First-principles data

Formula, Case, Theory, Remark, Result
silicon–hydrogen bond scission in SiHF2-H on reaction with HF2⁻ under aqueous conditions, "associative attack at 1 molar etchant, with 3 more water molecules included explicitly", ωB97M-V/C-PCM//B3LYP-D4, this method missed its lab check; the change with temperature is unreliable, decadic logarithm of the Eyring–Polanyi rate per bond in s⁻¹ at 80 °C with etchant at 1 mol dm⁻³ 5.8
aqueous cleavage of the Al-O bond of Al(OH)2(H2O)-OSi(OH)3 (a cluster model of a silicate of Al) by NH2OH (by its O), "pathway with the entering group first bound to the metal, at 1 M etchant with 3 more explicit waters", LC-ωPBE-D3(BJ)/SMD//B3LYP-D4, "this method missed its lab check; the change with temperature is unreliable; the metal has fewer neighbors than in many solids, so may react far more easily than its film; the metal may hold too few waters; ωB97M-V's barriers on metals are below measured ones; forms with a further bridge, which can be much lower, were left out", decadic logarithm of the Eyring–Polanyi rate per bond in s⁻¹ at 80 °C with etchant at 1 mol dm⁻³ 4.5
"aqueous reaction SiF3-NHSiH3 + HF + CH3COOH (Si–N cleavage, silicon nitride cluster model)", "explicit solvation by 3 extra waters, 1 molar etchant in preassociated form, associative channel", r²SCAN-D4/SMD//B3LYP-D4, this method missed its lab check; the change with temperature is unreliable; ωB97M-V's Si-N barriers are far below those from measured etch rates, decadic logarithm of the Eyring–Polanyi rate per bond in s⁻¹ at 80 °C with the pre-formed etchant complex at 1 mol dm⁻³ 7.5
the aqueous cleavage of the Si-O bond of Si(OH)2-O in the ring Si(OH)2O(Si(OH)2O)2 (a cluster model of strained SiO2) by HF, "3 further explicit waters, etchant at 1 mol/L, associative path", LC-ωPBE-D3(BJ)/SMD//B3LYP-D4, this method missed its lab check; the change with temperature is unreliable, decadic logarithm of the Eyring–Polanyi rate per bond in s⁻¹ at 80 °C with etchant at 1 mol dm⁻³ 3.6
aqueous-phase scission of the silicon–oxygen bond in Si(OH)3-OSiH3 (a molecular model for SiO2) by the OH⁻ ion, "1 further explicit water, etchant at 1 mol/L, associative path", ωB97M-V/C-PCM//B3LYP-D4, "this method missed its lab check; the change with temperature is unreliable; with so few waters the separated reactants lie too high, so the etchant seems too reactive", decadic logarithm of the Eyring–Polanyi rate per bond in s⁻¹ at 80 °C with etchant at 1 mol dm⁻³ 6.5
hydrolytic cleavage of the gallium–arsenic bond of the GaAs model compound Ga(OH)2(H2O)-AsH2 by H3O⁺ in aqueous acid, "4 extra explicit H2O, [etchant] = 1 M, hydrolysis pathway", r²SCAN-D4/SMD//B3LYP-D4, "this method missed its lab check; the change with temperature is unreliable; the metal has fewer neighbors than in many solids, so may react far more easily than its film; the metal may hold too few waters; ωB97M-V's barriers on metals are below measured ones", decadic logarithm of the Eyring–Polanyi rate per bond in s⁻¹ at 80 °C with etchant at 1 mol dm⁻³ 3.5; decadic logarithm of the Eyring–Polanyi rate per bond in s⁻¹ at 160 °C with etchant at 1 mol dm⁻³ 5.2
the aqueous cleavage of the Si-O bond of Si(OSiH3)F2-OSiH3 (a cluster model of SiO2) by water (helped by NH3), "3 further explicit waters, etchant at 1 mol/L, associative path", ωB97M-V/C-PCM//B3LYP-D4, this method missed its lab check; the change with temperature is unreliable, decadic logarithm of the Eyring–Polanyi rate per bond in s⁻¹ at 80 °C with etchant at 1 mol dm⁻³ 3.6
Si-O acid hydrolysis of Si(OCH3)2(CH2CH2CH3)-OCH3 by H3O⁺(aq), "associative attack at 1 molar etchant, with 3 more water molecules included explicitly", r²SCAN-D4/SMD//B3LYP-D4, "this method missed its lab check; the change with temperature is unreliable; probably too high, as the hydronium must stay beside the bond", decadic logarithm of the Eyring–Polanyi rate per bond in s⁻¹ at 80 °C with etchant at 1 mol dm⁻³ -1.8; decadic logarithm of the Eyring–Polanyi rate per bond in s⁻¹ at 160 °C with etchant at 1 mol dm⁻³ -0.9
hydrolysis of the Ga–Sb bond in the GaSb cluster model Ga(OH)2(H2O)-SbH2 by H2O in aqueous solution, hydrolytic cleavage in neat water with 3 additional explicit waters, ωB97M-V/C-PCM//B3LYP-D4, "this method missed its lab check; the change with temperature is unreliable; the metal has fewer neighbors than in many solids, so may react far more easily than its film; the metal may hold too few waters; ωB97M-V's barriers on metals are below measured ones", base-10 logarithm of the per-bond Eyring rate (s⁻¹) in neat water at 80 °C -4.8; base-10 logarithm of the per-bond Eyring rate (s⁻¹) in neat water at 160 °C -2.6
the aqueous cleavage of the Al-O bond of Al(OH)2(H2O)-OSi(OH)3 (a cluster model of a silicate of Al) by acetic acid, "3 further explicit waters, etchant at 1 mol/L, a path on which the metal first binds the new group", ωB97M-V/C-PCM//B3LYP-D4, "this method missed its lab check; the change with temperature is unreliable; the metal has fewer neighbors than in many solids, so may react far more easily than its film; the metal may hold too few waters; ωB97M-V's barriers on metals are below measured ones; forms with a further bridge, which can be much lower, were left out", decadic logarithm of the Eyring–Polanyi rate per bond in s⁻¹ at 80 °C with etchant at 1 mol dm⁻³ 6.0
Ge-Ge bond oxidation by aqueous H2O2 in wet etching of germanium (modeled as a GeH2(GeH3)-GeH3 cluster), "3 additional explicit water molecules, 1 M etchant, single-step oxidation", DLPNO-CCSD(T)/CBS//B3LYP-D4 plus ωB97M-V/SMD solvation, "this method missed its lab check; the change with temperature is unreliable; B3LYP-D4 and ωB97M-V disagree, so the saddle may be misplaced; ωB97M-V's barriers for Ge and SiGe are far above those from measured etch rates", decadic logarithm of the Eyring–Polanyi rate per bond in s⁻¹ at 80 °C with etchant at 1 mol dm⁻³ -12.2
hydrolytic cleavage of the silicon–oxygen bond of the SiO2 model compound Si(OH)2F-OSi(OH)3 by H3O⁺ in aqueous acid, "associative attack at 1 molar etchant, with 3 more water molecules included explicitly", PBE0-D3(BJ)/SMD//B3LYP-D4, "this method missed its lab check; the change with temperature is unreliable; probably too high, as the hydronium must stay beside the bond", decadic logarithm of the Eyring–Polanyi rate per bond in s⁻¹ at 80 °C with etchant at 1 mol dm⁻³ -0.3; decadic logarithm of the Eyring–Polanyi rate per bond in s⁻¹ at 160 °C with etchant at 1 mol dm⁻³ -0.1